Calculated properties

- Co (cobalt metal) [No. 225], unsupported (110) film with a thickness of 0.73 nm, made, 6 atomic layers: DFT (PBEsol) largest atomic magnetic moment 1.81 μB, lowest atomic magnetic moment (negative if opposed to the largest) 1.55 μB, net sum of the atomic magnetic moments (per 6-atom cell) 9.98 μB
- gas-phase dissociative ionization e⁻ + InH3(NMe3) → InH3 + NMe3⁺ + 2 e⁻: ωB97M-V//ωB97X-D3(BJ) (remark: not checked against measurements) thermochemical threshold energy at 0 K 8.64 eV
- wurtzite GaN co-doped with Zn (12.5% of cation sites) and Ti (12.5% of cation sites), stress-free, one quasi-random Ga36Zn6Ti6N48 cell: r2SCAN meta-GGA (remark: the same calculation in r2SCAN+rVV10 missed its lab check) optical permittivity perpendicular to c 5.95, optical permittivity along c 6.25
- bare Ru(0001) vs. methylated a-SiO2 as a SiOCH model (2.8 nm⁻² Si-CH3, 1.4 nm⁻² OH), initial uptake of bis(ethylcyclopentadienyl)ruthenium after the inhibitor benzenethiol (100 Pa; a full layer wherever it stays), precursor at 10 Pa: transition-state theory on rev-vdW-DF2//r²SCAN+rVV10 (no better than guessing on published processes) (remark: this method missed its lab check on sticking probabilities; first steps on ideal surfaces, not a film's selectivity; one patch of a glass that a learned potential made; the limits are for a further step that takes 1 s or no time; the slab may have a lower form; this approach missed its lab check on selectivity; uptake on Ru(0001) is rough; uptake on SiOCH may be too high) lower limit of log10 of the uptake rate on Ru(0001) over that on SiOCH (150 °C) -15.2, lower limit of log10 of the uptake rate on Ru(0001) over that on SiOCH (250 °C) -11.0, lower limit of log10 of the uptake rate on Ru(0001) over that on SiOCH (350 °C) -10.0, upper limit of log10 of the uptake rate on Ru(0001) over that on SiOCH (150 °C) -4.5, upper limit of log10 of the uptake rate on Ru(0001) over that on SiOCH (250 °C) -4.8, upper limit of log10 of the uptake rate on Ru(0001) over that on SiOCH (350 °C) -4.7
- Ru (0001), bare, reaction SiH3(nBu) → C4H11Si* + H* (by C-H scission; SiH3(nBu) = butylsilane), 1.01 nm² cell: r²SCAN+rVV10 (remark: other bonds change too) Bader charge of the reacting Ru atom at the transition state 0.10 e, Bader charge of the reacting C atom at the transition state -0.86 e, Bader charge of the reacting H atom at the transition state -0.07 e
- V-doped monoclinic Hf0.5Zr0.5O2 (P21/c) with 12.5% of cation sites doped and charge-compensating cation vacancies on 3.12% of cation sites, stress-free, one quasi-random Zr14Hf13V4O64 cell: r2SCAN meta-GGA (remark: not checked against measurements) calculated band gap (counting any defect levels) 2.4 eV
- aqueous [Au(OH)(H2O)], linear, singlet: ωB97M-V/SMD//B3LYP-D4 with no outer waters HOMO energy -9.553 eV, LUMO energy (may be a diffuse state) 0.757 eV, continuum solvation energy -96.9 kJ/mol, dipole moment 8.95 D
- atomic S adsorbed on clean Mo(110), coverage 0.89 per nm²: rev-vdW-DF2 shortest bond from adsorbate S to surface Mo 2.39 Å
- C + Cr system (two neutral atoms in free space), lowest electronic state found, head-on collision, by centre-of-mass energy: scalar-relativistic MP2 (remark: not checked against measurements) distance of closest approach (at 1 eV) 1.207 Å, distance of closest approach (at 3 eV) 1.155 Å, distance of closest approach (at 10 eV) 1.043 Å, distance of closest approach (at 30 eV) 0.892 Å, distance of closest approach (at 100 eV) 0.702 Å, distance of closest approach (at 300 eV) 0.522 Å
- silicon vacancy near the interface between SiO2 and Si0.75Ge0.25(110) strained to the Si lattice, 4.5 Å into the Si0.75Ge0.25 from interface 2, at a site bonded to 1 Ge + 3 Si, Fermi level at the VBM of Si0.75Ge0.25, against Si: HSE06 hybrid DFT (remark: one site in one model; a broken-symmetry spin state; not checked against measurements) formation energy (charge 0) 3.61 eV
- hexagonal WS2 (2H, P63/mmc) with 12.5% Ta occupancy of the W site (2.3×10²¹ Ta atoms/cm³), bulk layered crystal, periodic array of neutral dopants, at the undoped r2SCAN+rVV10 lattice, no spin-orbit coupling: LAK on r²SCAN+rVV10 geometries (remark: the same calculation in HSE06 missed its lab check) optical effective mass along c (undoped host with as many holes in rigid bands) 1.09 m_e, optical effective mass perpendicular to c (undoped host with as many holes in rigid bands) 0.764 m_e
- YSi (yttrium monosilicide) [No. 63], 0.2 at.% excess Y: RPBE + transition-state theory with r²SCAN vibrations (remark: the same calculation in r2SCAN missed its lab check on diffusion in compounds; a lower path may exist) Arrhenius activation energy at 300 °C of the net-transport (not tracer) diffusivity of Y (along a) 3.22 eV, log10 of the net-transport (not tracer) diffusivity of Y in cm²/s at 100 °C (along a) -46.4, log10 of the net-transport (not tracer) diffusivity of Y in cm²/s at 300 °C (along a) -31.2, log10 of the net-transport (not tracer) diffusivity of Y in cm²/s at 400 °C (along a) -27.0